## WSi$_{2}$, surface step with line direction [001] on the (110) plane, C11b structure, unreconstructed, one layer high, from the vicinal (530) surface with terraces 9.1 Å wide, mean over the Si atoms with 6 neighbours within 3.13 Å
DFT-PBEsol results
outward displacement from the bulk site (normal to the vicinal surface): 0.01 Å
mean change in its bond lengths from the bulk: -0.1 %

## reaction of adsorbed H$_{2}$O with adsorbed Cl to give adsorbed HCl and OH on silicon-terminated PtSi(011) (lattice constants b < a < c)
harmonic transition-state theory on optB88-vdW//rev-vdW-DF2 results
remark: the same calculation in rev-vdW-DF2 missed its lab check on barriers
log10 of the backward rate constant in s⁻¹ (300 °C, per site at unit coverages): 11.3

## NiCp2 adsorbed on bare TiN(100), 0.86 intact molecules per nm²
r2SCAN+rVV10 results
remark: at best metastable, as a reacted form is lower in r2SCAN+rVV10
shortest bond from adsorbate C to surface Ti: 2.89 Å
largest change in Ni-C bond length on adsorption: 0.050 Å

## the gas-phase dissociative electron attachment e⁻ + SiCpCl3 → SiCl3⁻ + Cp
PBE0-D3(BJ)//ωB97X-D3(BJ) results
remark: not checked against measurements
thermochemical threshold energy at 0 K: 0.27 eV

## monoclinic HfO2 (space group P21/c), Ti on Hf's site next to interstitial O, charge +2, C1 symmetry, local vibrational mode: the only one
DFT-r2SCAN results
remark: its lab check passed, but had no case like this; may lie within the host's longitudinal optical band
isotope shift of the harmonic wavenumber (¹⁸O in place of ¹⁶O at the defect's O): -22.5 cm-1

## Ge, B on a lattice site complexed with the F interstitial, most stable configuration of each charge state
DFT-HSE06 results
remark: the pair may not be bound; a charge isn't stable at this strain
change in formation energy at a hydrostatic volume change of +1.5% (charge -2, Fermi level at the valence band top): 94 meV
change in formation energy at +2% biaxial strain in the (001) plane in the most favourable orientation (charge -2, Fermi level at the valence band top): -209 meV
change in formation energy at +1% strain under uniaxial stress along [110] in the most favourable orientation (charge -2, Fermi level at the valence band top): -54 meV

## NiSi (space group #62), MnP-type, b < a < c, uniaxial tension along [100], all other stress components relaxed
DFT-r2SCAN results
volume change (at 1% tensile strain): 0.3 %
volume change (at 2.5% tensile strain): 0.7 %
volume change (at 3.1% tensile strain): 0.8 %
volume change (at 3.8% tensile strain): 0.9 %
volume change (at 4.1% tensile strain): 0.9 %

## gas-phase reaction SeH(NHtBu) → SeH(NH2) + Me2C=CH2
ωB97M-V//PBE0-D3(BJ) results
remark: not checked against measurements; unsure, as CCSD(T) disagrees
activation enthalpy at 298 K (one step): 284.8 kJ/mol
Gibbs energy of activation at 298 K and 1 bar (one step): 283 kJ/mol
Gibbs energy of activation at 500 K and 1 bar (one step): 282 kJ/mol
Gibbs energy of activation at 700 K and 1 bar (one step): 280 kJ/mol

## ZnO, Zn-site Al complexed with Zn-site Li, charge 0, atom: O with 1 Al at 1.76 Å, 2 Zn at 1.99 Å and 1 Li at 2.10 Å, 1.8 Å from the defect
DFT-r2SCAN results
Bader charge of O (ground state): -1.47 e
change in the Bader charge of O (from the perfect crystal): -0.20 e

## LaNi$_{2}$Si (space group #166), (11-20)-oriented single crystal, current direction [1-10-1], completely diffuse boundary scattering at the surfaces
r2SCAN + a Boltzmann size-effect model results
remark: not checked against measurements; its bulk resistivity comes from a calculation that missed its lab check
thin-film resistivity at 295 K (5 nm thick): 63.3 μΩ cm
thin-film resistivity at 295 K (10 nm thick): 52.6 μΩ cm
thin-film resistivity at 295 K (20 nm thick): 46.3 μΩ cm

## rutile cell of 8 TiO$_{2}$ formula units with substitution of 2 Sc for Ti and 2 F for O, lowest-energy configuration found, relaxed to zero stress, space group P1, parent rutile axes with a ≤ b
DFT (LDA) results
remark: not checked against measurements
lattice constant a: 4.599 Å
lattice constant b: 4.602 Å
lattice constant c: 2.995 Å
volume per formula unit: 31.69 Å³
largest deviation of a cell angle from 90°: 0.3 degrees

## gaseous RuCl, name: ruthenium monochloride
ωB97M-V//ωB97X-D3(BJ) results
remark: not checked against measurements; includes a large, rough spin-orbit shift
vertical ionization energy: 8.41 eV
adiabatic ionization energy: 8.30 eV
adiabatic electron affinity: 1.24 eV

## the aqueous oxidation of the In-Sb bond of In(OH)2(H2O)-SbH2 (a cluster model of InSb) by Br2, 3 further explicit waters, etchant at 1 mol/L
r2SCAN-D4/SMD//B3LYP-D4 results
remark: this method missed its lab check; includes the metal's uptake of water; the metal may hold too few waters
Gibbs energy of the reactant complex relative to the separated reactants (25 °C): -23.3 kJ/mol
Gibbs energy of the product complex relative to the separated reactants (25 °C): -273.1 kJ/mol

## free-standing wz-GaN(0001) (bulk space group P6_3mc, thickness of 6 cation layers), 2×2 in-plane supercell, A = 35 Å², 3 NH$_{2}$⁻ added to the positive termination and an equal number of H⁺ to the negative one
r2SCAN+rVV10 results
remark: not checked against measurements; sensitive to the arrangement of H
vacuum level at the polarization's positive face minus that at its negative face: 1.42 eV

## hydroxylated anatase TiO$_{2}$(001) surface (4.7 terminal OH/nm²), surface O atom (bonded to H and Ti, and to Ti of the adsorbate; donating an H bond to O; 0.1 Å below the adsorbate-free surface's top heavy atom) beside the adsorbed product of the step O-H* + Ti(OiPr)4 → O-Ti(OiPr)3* + iPrOH, adsorbed at an areal density of 0.78/nm²
HSE06 ΔSCF on r2SCAN+rVV10 geometries results
remark: its lab check passed, but had no case like this; the real surface's full reconstruction is left out; the product may have lower forms
core-level O 1s binding energy (from the vacuum level of the adsorbate-free surface, calibrated to one measured line): 536.88 eV
core-level O 1s binding-energy shift (relative to the substrate's own line): 1.13 eV

## gas-phase reaction AlCl2(OiPr) → AlCl2 + OiPr
a collision-limit estimate on ωB97M(2)//PBE0-D3(BJ) results
remark: not checked against measurements
log10 of an upper bound on the high-pressure rate constant in s⁻¹ (200 °C): -33.2
log10 of an upper bound on the high-pressure rate constant in s⁻¹ (300 °C): -24.0
log10 of an upper bound on the high-pressure rate constant in s⁻¹ (400 °C): -17.5